formula	symmetry	case	theory	remark	result
Ag2ZnF4	Aem2	-	DFT-PBEsol	-	volume 15.1 Å³/atom
Sc5Ir4Pd	P4/mmm	-	DFT (LDA)	doubtful: it includes the strain energy of another functional's geometry	formation energy -1.04 eV/atom
Ni3Zn2PtCu9	Cm	-	PET-OMat-S (machine-learned potential)	-	volume 12.1 Å³/atom
SnPt2S2Se4	P3m1	uniaxial strain ∥ [1-100]: -1.2%	rev-vdW-DF2	-	volume 21.5 Å³/atom
Fe5PtPdNi	Immm	-	DFT-PBEsol	-	volume 12.2 Å³/atom
Nb3V2W3	Immm	-	HISS	-	theoretical band gap 0.00 eV
MnPt2Cd	P4/mmm	-	PBEsol+DMFT	-	largest lasting moment of a d shell in the paramagnet 3.945 μB; largest instantaneous moment of a d shell 4.048 μB
LiSmS2	R-3m	-	PBEsol+SOC	-	magnetic moment 1.24 μB/atom